1. ZrTiPd2Cu2In2 in P-4m2: MACE-MPA-0 (machine-learned potential) formation energy -0.42 eV per atom
2. BeCuAgGeS₄ in I4̄, at the lattice parameters of BeCuAgGeSe₄: DFT (LDA) (remark: doubtful: the gap is so narrow that the bands may be crossed or inverted) calculated band gap 0.03 eV
3. BaZnTe₂O₇ in Ama2, (001) plane strained biaxially by -1%: MACE-MPA-0 (machine-learned potential) energy relative to the unstrained cell 1.522 meV/atom, mean in-plane stress, positive in tension -1.653 GPa
4. NaSbS2 in C2/c: DFT-PBEsol mean distance from the Sb site to its 2 nearest neighbours 2.490 Å
5. GaBrI2 in P-1, at 4 GPa: HSE06+D3 calculated smallest direct gap 2.699 eV
6. Hf₂CS in R3m: DFT (r2SCAN) lattice constant a 3.360 Å, lattice constant c 18.22 Å, density 11.22 g/cm³, mean distance to the nearest neighbour 2.372 Å
7. RaSnF6 in R-3: SOGGA11-X calculated band gap 9.96 eV
8. Mg2Pd3In in R-3m: hybrid DFT (HSE06) bulk modulus 100 GPa
9. Si3GeC6 in Cm, +1.5% biaxial strain in the (100) plane: RS-DDH calculated band gap 1.31 eV
10. SrPdCu₂ intermetallic in R3̄m: LDA+SOC (remark: doubtful: it includes the strain energy of another functional's geometry) formation energy -0.20 eV per atom
11. alpha-CaF₂, [001], [110] shear strain component = +1.12%: vdW-DF energy relative to the unstrained cell 0.170 meV/atom, shear stress 0.320 GPa
12. ottemannite (Sn₂S₃) in Pnma: DFT-PBEsol (remark: without LO-TO splitting) highest zone-center phonon frequency 309 cm⁻¹
13. γ-TiAl in P4/mmm, +3.6% shear strain between [001] and [110]: hybrid DFT (HSE06) calculated band gap 0.00 eV [observed: unstrained TiAl (phase not stated): band gap 0 eV (metallic, no gap)]
14. V₇Cr intermetallic in I4/mmm, (001) plane strained biaxially by +1.5%: DFT (r2SCAN) (remark: without LO-TO splitting) highest zone-center phonon frequency 282 cm⁻¹
15. Ir₂GeSb in Pmc2₁: vdW-DF-cx density of states within about 0.2 eV of the Fermi level 0.163 states/eV per atom
16. CuZnSn2O6 in R3: DFT (r2SCAN) (remark: doubtful: the run may have ended in a false, metastable or unconverged electronic or spin state; without LO-TO splitting) highest zone-center phonon frequency 688 cm⁻¹
17. MgBiSbF₁₂ in P1: HSE06+D3(BJ) (remark: doubtful) hole mass (harmonic mean over directions) 4.751 m_e
18. RuPtCoNi₅ intermetallic in P4/mmm: DFT-PBEsol elastic constant C13 196.2 GPa, elastic constant C33 334.0 GPa, elastic constant C44 150.6 GPa, largest spin moment on one atom 1.768 μB, Poisson's ratio (Hill average) 0.301, longitudinal speed of sound in a polycrystal 5.771 km/s
19. CrFe₂Pd₂ intermetallic in I4/mmm, under an applied pressure of 3 GPa: DFT-PBEsol (remark: doubtful) lowest optical phonon at the zone centre (negative if imaginary) 104.1 cm⁻¹
20. WPtAg intermetallic in P4/nmm, (001) plane strained biaxially by -2.4%: DFT (r2SCAN) volume 15.7 Å³ per atom
21. MnFe2Co3 in P4/mmm, +1.2% biaxial strain in the (110) plane: PBEsol+DMFT largest lasting moment of a d shell in the paramagnet 3.456 μB, largest instantaneous moment of a d shell 3.635 μB
22. ZrTaMoSi₆ (zirconium tantalum molybdenum silicide) in P2: SCAN volume 14.6 Å³ per atom
23. Mg₃BeSTe₃ in R3m: hybrid DFT (HSE06) volume 27.7 Å³ per atom
24. full-Heusler Ba₂AuSb: GAM (remark: without LO-TO splitting) highest zone-center phonon frequency 85 cm⁻¹
25. Ba₂HfS₄ (barium hafnium sulfide) in I4/mmm: HLE16 calculated smallest direct gap 1.304 eV
26. VMoP₂ (vanadium molybdenum phosphide) in Pmc2₁: DFT (r2SCAN) density 6.216 g/cm³, mean distance to the nearest neighbour 2.385 Å, lattice constant a 3.228 Å, lattice constant b 6.175 Å, lattice constant c 5.597 Å, mean distance from the Mo site to its 10 nearest neighbours 2.644 Å
27. HfRu2Sn in Fm-3m, on the lattice of TiRu2Sn: WC density of states within about 0.2 eV of the Fermi level 0.101 states/eV per atom
28. Ti₆PtAl intermetallic in Pm3̄: AM05 density of states within about 0.2 eV of the Fermi level 1.438 states/eV per atom
29. VMoSi2C4 in P3m1, at 4 GPa: DFT (r2SCAN) lattice constant a 3.088 Å, lattice constant c 10.73 Å, density 4.703 g/cm³, mean distance to the nearest neighbour 1.904 Å, mean distance from the V site to its 4 nearest neighbours 1.935 Å
30. TiCu₃ intermetallic in Pm3̄m, at the lattice parameters of TiPd₃: DFT (LDA) (remark: without LO-TO splitting) highest zone-center phonon frequency 178 cm⁻¹
31. RuMo₃C₂N₂ in P3̄m1: optB88-vdW density of states within about 0.2 eV of the Fermi level 0.385 states/eV per atom
32. InGa₄P₃As₂ in R3m: hybrid DFT (HSE06) formation energy -0.44 eV per atom